## Ce2AgAuSn2 in P3m1
PBEsol results
remark: doubtful
electronic density of states near the Fermi level (within about 0.2 eV): 2.453 states/eV per atom

## Au2In4Sn in I4mm, #107, -3.6% uniaxial deformation along [001], cell otherwise fixed
r2SCAN results
nearest-neighbor distance averaged over all atoms: 3.006 Å
d_min(In–first shell): 2.952 Å
longest In bond length in the first coordination shell: 3.679 Å

## SO3 in Ama2, #40
HSE06+D3 results
computed Eg^dir: 7.005 eV

## ScPd2Pb in Fm-3m
r2SCAN results
reflectance (589 nm): 46.35 %
n(589 nm): 1.966
imaginary refractive index (589 nm): 2.421
n(193 nm): 1.430
imaginary refractive index (193 nm): 2.454